{"formula": "dissociative electron attachment to gas-phase POI yielding O⁻ and PI", "xc": "ωB97M-V//ωB97X-D3(BJ)", "remark": "not checked against measurements", "thermochemical threshold E_th(0 K) [eV]": 4.89}
{"formula": "excess Ru atom in non-crystalline Ti₄₇N₃₃O₂₀", "case": "starting positions at the largest voids, after relaxation, mean over sites", "xc": "RPBE on r2SCAN geometries", "remark": "not checked against measurements; a learned potential made the glass", "solution energy relative to bulk Ru [eV]": 1.81}
{"formula": "F-loss channel forming ZrH₂F⁻ in DEA to gaseous ZrH₂F₂", "xc": "ωB97M-V//ωB97X-D3(BJ)", "remark": "not checked against measurements; a ground state's spin is unsure", "thermochemical threshold E_th(0 K) [eV]": 6.16}
{"formula": "thermal ALD of Ru on Ru(0001) from RuOF4, then chd", "case": "doses: 10 Pa for 2 s then 100 Pa for 10 s, with 5 s purges, chd: 1,3-cyclohexadiene", "xc": "a mean-field microkinetic model on optB88-vdW//rev-vdW-DF2 (worse than guessing on published processes)", "remark": "this model missed its lab check; no growth of Ru, with solid RuO2 favoured; that may be false, as this functional puts deposition too far uphill", "net Ru atom uptake per ALD cycle at 100 °C [atoms/nm²]": 0.00, "net Ru atom uptake per ALD cycle at 200 °C [atoms/nm²]": 0.00, "net Ru atom uptake per ALD cycle at 300 °C [atoms/nm²]": 0.00}
{"formula": "amorphous indium gallium zinc oxide with an atomic ratio of In:Ga:Zn = 3:1:2", "case": "In atom (bonded to 6 O at 2.06 to 2.57 Å), no defects, quench #7", "xc": "HSE06 on r2SCAN geometries", "remark": "such values missed their lab check, which had only other elements; a learned potential made the glass", "indium-115 quadrupolar coupling C_Q [MHz]": -366}
{"formula": "HfO₂:Al (Pca2₁, 6.25% cation-site substitution, 1.56% of O sites vacant for charge balance)", "case": "(111) film, +1% biaxial strain, Hf₃₀Al₂O₆₃ SQS cell, homogeneous polarization switching via Pbcm with O crossing the cation planes", "xc": "r2SCAN+rVV10", "remark": "not checked against measurements", "ferroelectric switching barrier [meV per formula unit]": 168.1, "ΔE between final and initial polarization states, E_final − E_initial, with dopants kept on their original sites [meV per formula unit]": 17.5, "P_s along c (ΔP/2) [μC/cm2]": 74.1, "spontaneous polarization P_s perpendicular to the film plane [μC/cm2]": 42.7}
{"formula": "gaseous ZnCl2(PH3)", "case": "name: dichloro(phosphine)zinc", "xc": "ωB97M-V//ωB97X-D3(BJ)", "remark": "not checked against measurements; DFT may falsely share the charge between the ion's pieces", "adiabatic IP (cation fragments into a weakly bound complex) [eV]": 9.56}
{"formula": "amorphous InGaZnO4 (cooled at 3 K/ps)", "case": "O atom (neighbours In at 2.08 Å (which has 5 O), In at 2.10 Å (4 O), In at 2.17 Å (6 O); 2.85 Å from the defect) at an O vacancy (charge 0; the missing O was bonded to 1 In, 1 Ga and 2 Zn; nearest metals Ga at 1.7 Å, Zn at 1.7 Å, In at 2.6 Å, Zn at 2.8 Å and Ga at 3.7 Å)", "xc": "HSE06 ΔSCF on r2SCAN geometries", "remark": "not checked against measurements; a learned potential made the glass", "O 1s core-level shift (CLS) from the mean O binding energy in the pristine film [eV]": -0.50}
{"formula": "an N vacancy in a stack of amorphous HfO2 and amorphous SiO2 between TiN(001) electrodes with 1.7 more O per nm²", "case": "in the electrode's outer plane at interface 1 (with the amorphous HfO2), at a site bonded to 5 Ti, 8.6×10¹³ per cm²", "xc": "LAK", "remark": "one site in one model; not checked against measurements", "formation energy at the Fermi energy of the electrode, using the N₂ molecule as the chemical potential reference [eV]": 2.94}
{"formula": "cyclo[C(CHCH₃)CHCHCHCHCH](ads) + O(ads) → cyclo[C(CHCH₂)CHCHCHCHCH](ads) + OH(ads) on Mo(111)", "xc": "r2SCAN+rVV10//rev-vdW-DF2", "remark": "not checked against measurements", "reaction energy relative to isolated adsorbed species, without coadsorbate interactions [eV]": 0.20}
{"formula": "Br⁻ + GeO⁺ ion-pair channel of gas-phase GeOBr under electron impact", "xc": "B2GP-PLYP-D3(BJ)//ωB97X-D3(BJ)", "remark": "not checked against measurements", "thermochemical threshold E_th(0 K) [eV]": 8.41}
{"formula": "splitting of the Si–N linkage of Si(NH₂)₃-NH₂ (a molecular model of silicon nitride) by a pair of HF molecules in aqueous media", "case": "extra explicit H2O: 3, etchant: 1 mol/L, preassociated, mechanism: associative, path: alternative to lowest found", "xc": "DLPNO-CCSD(T)/CBS//B3LYP-D4 plus ωB97M-V/SMD solvation", "remark": "this method missed its lab check; ωB97M-V's Si-N barriers are far below those from measured etch rates", "ΔG‡ at 25 °C (maximum rise in G from the reactants or any prior minimum) [kJ mol⁻¹]": 44.1}
{"formula": "amorphous Si4O5N2", "case": "one Cl2 molecule, at one cell's lowest site, centred 2.89 Å from the nearest atom of the undisturbed glass, closest contact Cl to O 3.02 Å", "xc": "rev-vdW-DF2 on r2SCAN+rVV10 geometries", "remark": "not checked against measurements; a learned potential made the glass; for the intact gas, which may also react with the glass", "incorporation energy relative to the isolated gas species (negative if bound) [eV]": -0.43}
{"formula": "TiAl (titanium aluminide)", "sg": "No. 123", "case": "interstitial S atom (Sᵢ), S absorbed from S₂ gas into its preferred site, coordinated to 4 Ti and 2 Al", "xc": "r2SCAN+rVV10 on rescaled r2SCAN geometries", "remark": "not checked against measurements; run without spin, though r2SCAN would give the crystal moments", "dissolution energy neglecting zero-point vibrations [eV]": -0.35, "heat of solution with the ZPE correction calculated in r2SCAN [eV]": -0.30}
{"formula": "Pt(MeCp)Me3 adsorbed on bare monoclinic HfO2(-111)", "case": "intact molecule, surface coverage 0.76 nm^-2", "xc": "rev-vdW-DF2//r2SCAN+rVV10", "remark": "not checked against measurements", "ΔE_ads (negative means binding) [eV]": -0.86}
{"formula": "(Al, W)-codoped t-ZrO₂ (P42/nmc) with dopants on 6.25% and 3.12% of cation sites, respectively", "case": "zero stress, one Zr₂₉Al₂WO₆₄ special quasirandom structure (SQS)", "xc": "r2SCAN+rVV10", "remark": "the tetragonal cell is distorted, and is tetragonal only on average", "unit-cell volume per cation site [Å^3]": 33.65}
{"formula": "second transition state in the aqueous cleavage of the Si-C bond of Si(OH)3-CH2NH2 (a cluster model of a low-k film, as made or after a plasma) by HF", "case": "3 further explicit waters, etchant at 1 mol/L, associative path; at this point: Si-C breaks and H transfer", "xc": "ωB97M-V/SMD//B3LYP-D4", "Wiberg bond order (WBO) of the silicon–carbon bond to the leaving group": 0.17, "IAO net charge q(Si) of the central atom [e]": 1.94, "IAO atomic charge on the departing C atom [e]": -0.69}
{"formula": "4H-silicon carbide", "case": "Si monovacancy next to an interstitial O atom (V_Si–Oᵢ), 4H polytype, charge +1, spin 1/2, on the hexagonal site of Si, about Cs symmetry, nucleus: Si with 4 C at 1.87 to 1.98 Å, 3.15 Å from the atom with the most spin", "xc": "DD-PBE0 on HSE06 geometries", "remark": "a lower, rearranged state exists", "local spin population from Voronoi analysis [electrons]": 0.002}
{"formula": "second transition state for NH₃-assisted hydrolysis of the In–As bond in the InAs cluster model In(OH)₂(H₂O)-AsH₂ in aqueous solution", "case": "3 further explicit waters, etchant at 1 mol/L, a path on which the metal first binds the new group; at this point: 3 H transfers", "xc": "ωB97M-V/SMD//B3LYP-D4", "Wiberg bond order (WBO) of the indium–arsenic bond to the leaving group": 0.69, "IAO net charge q(In) of the central atom [e]": 1.37, "IAO atomic charge on the departing As atom [e]": -0.01}
{"formula": "amorphous indium gallium zinc oxide with an atomic ratio of In:Ga:Zn = 1:3:2", "case": "O atom (bonded to 1 In and 2 Ga; 2.25 Å from the defect) at an O vacancy (charge +2; the missing O was bonded to 1 In and 2 Ga; nearest metals Ga at 2.2 Å, In at 2.6 Å, Ga at 3.0 Å, Zn at 3.4 Å and In at 3.5 Å)", "xc": "r2SCAN meta-GGA", "remark": "not checked against measurements; a learned potential made the glass; includes a lasting rearrangement of the glass; without the cell's charged background, about 0.2 eV higher per unit of positive charge; with the core hole its sign may differ", "O 1s XPS binding energy shift (initial-state approximation) referenced to the mean of all O sites in the defect-free film [eV]": 0.03, "initial-state O 1s core-level binding energy shift relative to the same atom in the defect-free structure [eV]": 0.13}
{"formula": "fluorinated bixbyite In₂O₃(111) at a bridging F coverage of 3.4 nm⁻²", "case": "etch step *InF + HCl(g) → *InF-Cl + H (on 1 O) (HCl splitting its H-Cl bond), at a site with one In that starts bonded to O at 2.15, O at 2.16, O at 2.20, O at 2.25, O at 2.27 and F at 2.28 Å, 1.78 nm² cell", "xc": "HSE06-D3(BJ)//r2SCAN+rVV10", "remark": "not checked against measurements; other bonds change too; the product isn't quite the equation's", "energy of reaction (infinitely separated reactants to product) [eV]": -1.50}
{"formula": "the gas-phase dissociative electron attachment e⁻ + InCl2(NiPr2) → InCl(NiPr2) + Cl⁻", "xc": "r2SCAN-D4//ωB97X-D3(BJ)", "remark": "not checked against measurements", "thermochemical threshold E_th(0 K) [eV]": 0.05}
{"formula": "HI/Si(100)-(2×1)-H (one H bonded to each dimer atom)", "case": "intact molecule, surface coverage 0.85 nm^-2", "xc": "rev-vdW-DF2//r2SCAN+rVV10", "remark": "not checked against measurements", "ΔE_ads (negative means binding) [eV]": -0.17}
{"formula": "O/TiN(111) (1 ML in bulk-continuation N sites, 1/3 of the O present as OH)", "case": "O atom (in O2; bonded to O, and to Ti of the surface; one of 2 alike) of reacted O3 (split into O (on Ti) and O2 (on Ti)), 1.08 nm⁻² coverage", "xc": "PBEsol ΔSCF on r2SCAN+rVV10 geometries", "remark": "its lab check passed, but had no case like this; an idealized termination; other products may be lower", "binding energy of the O 1s photoemission line (zero at the Fermi level, calibrated using one measured line) [eV]": 531.52}